Simulation summary

| compound | symmetry | case | functional | average nearest-neighbor distance [Å] | geometric slab thickness excluding atomic radii [Å] | shortest interatomic distance [Å] |
|---|---|---|---|---|---|---|
| Ni3Fe(11-20) surface | R-3m, #166 | film 6.2 angstroms in thickness | DFT-PBEsol | 2.374 | 4.907 | 2.346 |